Calculated properties

La2Rh3ZnP4 [P-4m2], In_{Zn} center, 1 out of 4 by vdW-DF-cx → electronic DOS in a window of about ±0.4 eV centered on the Fermi energy 0.373 states/eV per atom
Mg3Zn5S3O2SeTe2 [Pmm2] by DFT-LDA → electronic DOS in a window of about ±0.4 eV centered on the Fermi energy 0.081 states/eV per atom
Ba5Mg4In4 [C2/m] by PET-OMAD-S (machine-learned potential) → bulk modulus 23 GPa
Zr3Co2Cu3(10-10) [P-62m], 17.0 Å thick film by HSE06 hybrid DFT → work function 3.64 eV